Simulation summary

We ran B2GP-PLYP-D3(BJ)//ωB97X-D3(BJ) on gaseous Pt(CO)3(SMe2) (name: tricarbonyl(dimethyl sulfide)platinum) (remark: not checked against measurements) and found that its vertical ionization potential is 8.12 eV, its adiabatic ionization energy is 7.55 eV, its EA (adiabatic, anion made up of loosely associated fragments) is 0.97 eV and its VDE of the anion (dissociated into weakly bound fragments) is 1.57 eV.
We ran PBE0-D3(BJ)//ωB97X-D3(BJ) on gaseous NbCl5(thf) (name: pentachloro(tetrahydrofuran)niobium) (remark: not checked against measurements) and found that its vertical ionization potential is 9.93 eV, its adiabatic ionization energy is 9.24 eV, its vertical electron affinity (VEA) is 2.43 eV, its adiabatic electron affinity is 2.79 eV and its vertical detachment energy of the anion is 3.00 eV.
When gaseous AlBr3(thf) (name: tribromo(tetrahydrofuran)aluminium) is calculated with CCSD(T)//ωB97X-D3(BJ) (remark: not checked against measurements), the vertical ionization potential is 9.98 eV, the adiabatic ionization energy is 9.29 eV, the EA (adiabatic, anion made up of loosely associated fragments) is 0.22 eV and the VDE of the anion (dissociated into weakly bound fragments) is 2.86 eV.
We ran CCSD(T)//ωB97X-D3(BJ) on gaseous MoCpMe2 (name: (cyclopentadienyl)dimethylmolybdenum) (remark: not checked against measurements; a ground state's spin is unsure) and found that its vertical ionization potential is 6.98 eV, its adiabatic ionization energy is 6.24 eV, its vertical electron affinity (VEA) is 0.80 eV and its vertical detachment energy of the anion is 0.93 eV.
When gaseous MoCp(OH)2 (name: (cyclopentadienyl)dihydroxomolybdenum) is calculated with CCSD(T)//ωB97X-D3(BJ) (remark: not checked against measurements; a ground state's spin is unsure), the vertical ionization potential is 6.45 eV, the adiabatic ionization energy is 6.18 eV, the vertical electron affinity (VEA) is 0.24 eV and the adiabatic electron affinity is 0.90 eV.
When gaseous InF3(OMe2) (name: (dimethyl ether)trifluoroindium) is calculated with CCSD(T)//ωB97X-D3(BJ) (remark: not checked against measurements), the vertical ionization potential is 12.27 eV, the ionization energy (adiabatic, cation in loosely held pieces) is 10.62 eV, the vertical electron affinity (VEA) is 0.17 eV, the EA (adiabatic, anion made up of loosely associated fragments) is 1.51 eV and the VDE of the anion (dissociated into weakly bound fragments) is 3.86 eV.
We ran CCSD(T)//ωB97X-D3(BJ) on gaseous MoO2Cl2(AsH3) (name: (arsine)dichlorodioxomolybdenum) (remark: not checked against measurements) and found that its vertical ionization potential is 10.34 eV, its adiabatic ionization energy is 9.16 eV, its vertical electron affinity (VEA) is 1.40 eV, its EA (adiabatic, anion made up of loosely associated fragments) is 2.64 eV and its VDE of the anion (dissociated into weakly bound fragments) is 3.04 eV.
When gaseous GaMe3(SMe2) (name: (dimethyl sulfide)trimethylgallium) is calculated with CCSD(T)//ωB97X-D3(BJ) (remark: not checked against measurements), the vertical ionization potential is 8.92 eV, the adiabatic ionization energy is 7.84 eV, the EA (adiabatic, anion made up of loosely associated fragments) is 0.18 eV and the VDE of the anion (dissociated into weakly bound fragments) is 3.47 eV.
We ran PBE0-D3(BJ)//ωB97X-D3(BJ) on gaseous TiCl3(hmds) (name: (bis(trimethylsilyl)amido)trichlorotitanium) (remark: not checked against measurements) and found that its vertical ionization potential is 9.13 eV, its adiabatic ionization energy is 8.65 eV, its vertical electron affinity (VEA) is 1.63 eV, its adiabatic electron affinity is 2.36 eV and its vertical detachment energy of the anion is 2.90 eV.
When gaseous GaH2(hmds) (name: (bis(trimethylsilyl)amido)dihydridogallium) is calculated with ωB97M-V//ωB97X-D3(BJ), the vertical ionization potential is 8.82 eV.
When gaseous ScEt2(NH2) (name: amidodiethylscandium) is calculated with r2SCAN-D4//ωB97X-D3(BJ) (remark: not checked against measurements), the vertical ionization potential is 7.53 eV, the adiabatic ionization energy is 6.99 eV, the adiabatic electron affinity EA_ad (anion undergoes rearrangement) is 0.29 eV and the vertical detachment energy of the rearranged anion is 0.68 eV.
We ran PBE0-D3(BJ)//ωB97X-D3(BJ) on gaseous CoCp(NMe3) (name: (cyclopentadienyl)(trimethylamine)cobalt) (remark: not checked against measurements) and found that its vertical ionization potential is 5.48 eV and its adiabatic ionization energy is 5.45 eV.